Computed values

r2SCAN on r2SCAN+rVV10 geometries run on adsorbate-free Mo (110) facet, surface Mo atom (bonded to 10 Mo, and to N of the adsorbate; 0.1 Å above the adsorbate-free surface's top heavy atom) beside intact adsorbed NMe3, surface coverage 0.89 nm⁻² finished: ground-state QTAIM charge of Mo = 0.18 e, Bader atomic charge q(Mo) in the core-hole final state, hole charge counted = -0.26 e